{"formula": "shorted metal-ferroelectric-metal structure of Pca2_1 HfO₂(111) with Ru(0001) as top and bottom electrodes", "case": "6 cation planes thick, hcp Ru strained to fit the film, abrupt single-domain model, polarization counted from cubic fluorite, polarized from bottom to top, with one O vacancy just under cation plane 2 from the bottom (by its place in the cubic fluorite), on a site that is fourfold in the bulk, one per 45 Å², neutral cell", "xc": "PBEsol on r2SCAN+rVV10 geometries", "remark": "not checked against measurements; includes a local reversal of the film's polarization", "ΔE_vac (ref. O₂, 0 K, uncorrected) [eV]": 6.00}
{"formula": "shorted metal-ferroelectric-metal structure of Pca2_1 ZrO₂(111) with Ru(0001) as top and bottom electrodes", "case": "6 cation planes thick, hcp Ru strained to fit the film, abrupt single-domain model, polarization counted from cubic fluorite, polarized from bottom to top, with one O vacancy just under cation plane 6 from the bottom (by its place in the cubic fluorite), on a site that is fourfold in the bulk, one per 46 Å², neutral cell", "xc": "PBEsol with a finer k-mesh on r2SCAN+rVV10 geometries", "remark": "not checked against measurements; includes a slide or shear of the stack; includes the electrode's rearranging", "ΔE_vac (ref. O₂, 0 K, uncorrected) [eV]": 5.11}